We ran RPBE//rev-vdW-DF2 on SiClI* → SiCl* + I* on the Si-terminated C54-TiSi₂(111) surface (remark: not checked against measurements) and found that its ΔE of reaction with adsorbates at infinite separation is -0.03 eV. We ran CCSD(T)//ωB97X-D3(BJ) on the gas-phase dissociative electron attachment e⁻ + In(OMe)2 → In(OMe) + OCH3⁻ (remark: not checked against measurements) and found that its thermochemical onset at 0 K is -0.42 eV. We ran harmonic transition-state theory on rev-vdW-DF2 on *CH₂C(CH)CH₂ → *CH₂C(C)CH₂ + *H over Mo(111) (remark: this method missed its lab check on barriers) and found that its log10 of the forward rate constant in s⁻¹ at 200 °C is 10.8, its log10 of the forward rate constant in s⁻¹ at 300 °C is 11.2, its log10 of the forward rate constant in s⁻¹ at 400 °C is 11.4 and its log10 of the site-normalized backward rate constant in s⁻¹ at unit coverages, 300 °C is 5.6. We ran DFT (r2SCAN) on C interstitial near SiO₂ on polar-face 4H-SiC (0.9 Å into amorphous SiO₂ from interface 2 (C face, (0001̄), of 4H-SiC), bonded to 2 O + 1 Si at charge +1 and to 2 O + 2 Si at charge -2) (remark: one site in one model; includes a wider rearrangement of the stack; the defect moves or rebonds away from this site; not converged with the cell's size; its depth differs with its charge; the same calculation in HSE06 missed its lab check) and found that its Hubbard U of the defect level, U_eff, with q = -1 as the middle charge state is 0.53 eV. When the reaction COOH* → CO* + OH* on Ni/Si-terminated NiSi(111) is calculated with RPBE//rev-vdW-DF2, the E_TS − E_IS, with the adsorbed reactant as initial state is 0.51 eV. We ran ωB97M-V/SMD//B3LYP-D4 on the aqueous cleavage of the Si-O bond of Si(OPO(OH)2)(OSiH3)2-OSiH3 (a cluster model of SiO2) by acid hydrolysis with H3O⁺ (3 additional explicit water molecules, 1 M etchant, associative mechanism) (remark: this method missed its lab check; probably too high, as the hydronium must stay beside the bond) and found that its electronic energy of the pre-reaction complex with respect to the separated reactants is -60.6 kJ mol⁻¹, its electronic energy of the first transition state (Si-O bond formation) relative to the separated reactants is -19.9 kJ mol⁻¹, its electronic energy of INT1 (adduct) relative to the isolated reactants is -26.4 kJ mol⁻¹, its TS2 electronic energy (H transfer, vs. free reactants) is -10.8 kJ mol⁻¹, its ΔE_el(separated reactants → adduct IM2) is -13.4 kJ mol⁻¹ and its E_el(TS3, Si–O breaking and H transfer) − E_el(separated reactants) is -5.6 kJ mol⁻¹. When interstitial H next to interstitial O in monoclinic HfO2 (space group P21/c) (charge -1, atom: O with 1 H at 0.97 Å, 3 Hf at 2.17 to 2.37 Å and 6 O at 2.29 to 2.61 Å, part of the defect) is calculated with HSE06 ΔSCF on r²SCAN geometries (remark: such values missed their lab check), the O 1s binding energy minus its site-averaged value in the defect-free lattice is 0.71 eV. We ran DD-r²SCAN on a defect pair of a vacant germanium site and a vacant oxygen site in rutile germanium(IV) oxide (space group P4₂/mnm) (most favourable atomic arrangement for each defect charge) (remark: not checked against measurements) and found that its lowest of the three principal elastic dipole components, charge -2, Fermi level pinned to the VBM (positive = lattice dilation) is 2.0 eV, its intermediate principal component of the defect elastic dipole in charge state -2, Fermi energy at the valence-band maximum, positive for a defect that expands the host is 7.5 eV and its P_max(q = -2, E_F = E_VBM), largest eigenvalue of the elastic dipole tensor (positive = expansion) is 18.0 eV. When monoclinic (P21/c) HfO2 with Gd on 6.25% of the cation sites and Ta on 6.25% of the cation sites (stress-free, one quasi-random Hf28Gd2Ta2O64 cell) is calculated with DFT (PBEsol) (remark: not checked against measurements), the minimum pseudocubic lattice parameter is 5.112 angstrom, the median of the three pseudocubic lattice parameters is 5.193 angstrom and the pseudocubic long-axis length is 5.282 angstrom. We ran rev-vdW-DF2//r²SCAN+rVV10 on the reaction 1/2 H2(g) → H(surface) on initially bare Ge(100), with buckled dimers (p(2×2)), after adsorbing 6.3 H per nm² (1.28 nm² cell) (remark: r2SCAN+rVV10 missed its lab check on metals) and found that its integral reaction energy at this coverage, averaged from zero coverage is -0.44 eV and its average ΔE of reaction over the coverage range from 4.7 per nm² to the present coverage is -0.47 eV. We ran optB88-vdW//rev-vdW-DF2 on the reaction BN* → B* + N* on Si-terminated TaSi2(10-12) (remark: the same calculation in rev-vdW-DF2 missed its lab check) and found that its E_TS − E_IS, with the adsorbed reactant as initial state is 0.89 eV. When an isolated [100] nanowire with a diameter of 1.85 nm, made of cubic AlIr (space group Pm3̄m) (60 atoms/cell, cell formula Al₃₀Ir₃₀, 300 K, I ∥ wire axis) is calculated with PBEsol + non-self-consistent spin-orbit coupling on rescaled r²SCAN geometries (remark: not checked against measurements; the k-mesh may miscount a channel), the ballistic Landauer conductance is 21.8 G₀, the ballistic conductance per unit cross-sectional area is 0.630 ×10¹⁵ S/m², the per-area ballistic conductance ratio (G/A)/(G/A)_bulk is 1.93 and the CRTA conductivity divided by the bulk value at identical τ is 1.52. When a surface O atom (bonded to H and Si, and to La of the adsorbate; 0.1 Å above the adsorbate-free surface's top heavy atom) beside the adsorbed product of the step La-O-H* + HfCl4 → La-O-HfCl3* + HCl (earlier: LaCp3 binds at O-H and loses Cp as CpH, then H2O replaces the grafted group's Cp with OH, releasing CpH (twice)) on α-cristobalite SiO₂(101) slab with single (Q3) silanols at a coverage of 4.9 nm⁻² (surface concentration Γ = 0.61 nm⁻²) is calculated with PBEsol ΔSCF on r²SCAN+rVV10 geometries (remark: its lab check passed, but had no case like this; the product may have lower forms), the binding energy E_b of the oxygen 1s level with respect to the vacuum level of the surface without adsorbates (calibrated to one measured line) is 539.05 eV and the O 1s core-level shift with respect to the substrate line is 1.11 eV. When the (130) face of orthorhombic zirconium disilicide (ZrSi₂) (space group Cmcm) (outer planes as cut: Zr/Si/Si/Zr at depths of 0.0/0.1/1.0/1.1 Å, axes: 3.7 × 14.8 × 3.7 Å) is calculated with r²SCAN+rVV10//rev-vdW-DF2 (remark: not checked against measurements), the surface energy σ (at mid-range chemical potentials) is 2.07 J m⁻². When the gas-phase dissociative electron attachment e⁻ + GeH3(vinyl) → GeH2(vinyl) + H⁻ is calculated with B2GP-PLYP-D3(BJ)//ωB97X-D3(BJ) (remark: not checked against measurements), the thermochemical onset at 0 K is 2.95 eV. We ran a collision-limit estimate on CCSD(T)//PBE0-D3(BJ) on the gas-phase reaction Sc(iPr)Cl2 → ScCl2 + iPr (remark: not checked against measurements) and found that its log10 of an upper bound on the high-pressure rate constant in s⁻¹ at 200 °C is -11.3, its log10 of an upper bound on the high-pressure rate constant in s⁻¹ at 300 °C is -6.0 and its log10 of an upper bound on the high-pressure rate constant in s⁻¹ at 400 °C is -2.3. When gaseous [ZnCl(OMe)]2 is calculated with PBE0-D3(BJ), the R(Zn-Cl), central atom-ligand is 2.097 angstrom, the R(Zn-O), central atom-ligand is 1.919 angstrom, the intrinsic atomic orbital charge on the central Zn is 1.43 e, the q_Bader(Zn), central atom is 1.24 e and the spacing between the two central atoms is 2.891 angstrom. When iPr-dad adsorbed on Co/Si-terminated CoSi(100) (iPr-dad: 1,4-diisopropyl-1,4-diazabutadiene) is calculated with optB88-vdW//rev-vdW-DF2 (remark: the same calculation in rev-vdW-DF2 missed its lab check on binding energies), the Gibbs adsorption energy within the harmonic approximation at 200 °C and 10 Pa is -1.18 eV, the Gibbs adsorption energy within the harmonic approximation at 300 °C and 10 Pa is -0.85 eV and the Gibbs adsorption energy within the harmonic approximation at 400 °C and 10 Pa is -0.53 eV. When the gas-phase dissociation ZrMe2⁺ → ZrMe + CH3⁺ is calculated with ωB97M-V//ωB97X-D3(BJ) (remark: not checked against measurements; a ground state's spin is unsure), the dissociation energy D_0 is 6.54 eV. We ran transition-state theory on ωB97M-V//r²SCAN+rVV10 with a CCSD(T) cluster correction on the reaction Si3H8(g) + H* → SiH3* + Si2H6(g) (exchange with a surface group; the molecule's Si atom gives one of its own H atoms to the leaving group, and takes the surface's) at a surface Si atom on H-covered Si(001)-2×1, strained by +3.0% in its plane (2.51 nm² cell) (remark: not checked against measurements) and found that its log10 of the rate constant in s⁻¹ from the adsorbed state at 800 °C is 3.2 and its log10 of the rate constant in s⁻¹ from the adsorbed state at 1000 °C is 4.7. We ran r²SCAN+rVV10 on Au_3 cluster on uncovered β-Si₃N₄(0001) (most stable configuration found, no reaction with the surface) (remark: this method missed its lab check; the surface is metastable, as it has a lower form; the flat form isn't level) and found that its per-atom dissociation energy of the supported cluster into isolated adatoms is 0.62 eV, its energy required to detach a single atom from the cluster onto the bare surface as an isolated adatom is 0.87 eV, its formation energy per atom relative to the bulk metal is 0.41 eV and its cohesive energy per atom of the adsorbed cluster, including its bonding to the surface, vs. free atoms (positive = bound) is 3.41 eV. When H bound to a monovacancy in hexagonal elemental ruthenium (Ru) (space group P6₃/mmc) (vacancies in thermal equilibrium, H₂ partial pressure of 1 bar, neglecting compound formation) is calculated with DFT (r2SCAN) (remark: not checked against measurements), the log10 of the hydrogen solubility (atoms per host atom) at 100 °C is -38.1, the log10 of the hydrogen solubility (atoms per host atom) at 400 °C is -22.5 and the log10 of the hydrogen solubility (atoms per host atom) at 800 °C is -15.3. When an In atom (bonded to 5 O and 1 H; to 6 O without the defect; 2.04 Å from the defect) at an O vacancy holding one H (charge +1; as H on metal; the missing O was bonded to 3 In; nearest metals In at 1.9 Å, In at 2.2 Å, In at 2.3 Å, Ga at 2.9 Å and Ga at 3.5 Å) in InGaZnO₄ quenched into the amorphous state at 3 K ps⁻¹ is calculated with DFT (r2SCAN) (remark: not checked against measurements; a learned potential made the glass; without the cell's charged background, about 0.2 eV higher per unit of positive charge; with the core hole its sign may differ), the initial-state chemical shift of the In 1s binding energy from its mean in the defect-free film is 0.69 eV and the ΔE_B(In 1s, initial state) with respect to the same site in the defect-free cell is 0.57 eV. When O-atom loss on electron ionization of gaseous AsOI (products: AsI⁺ + O + 2 e⁻) is calculated with PBE0-D3(BJ)//ωB97X-D3(BJ) (remark: not checked against measurements), the thermochemical onset at 0 K is 13.26 eV.